A Co dopant on an Al site in ordered Ga₀.₇₅Al₀.₂₅P in P-43m (ordered alloy) was studied in HSE, where its minimum Co–P interatomic distance in charge state 0 equals 2.32 Å, its off-center distance of the Co dopant, charge state 0 equals 0.00 Å, its minimum Co–P interatomic distance in charge state -1 equals 2.32 Å and its off-center distance of the Co dopant, charge state -1 equals 0.00 Å.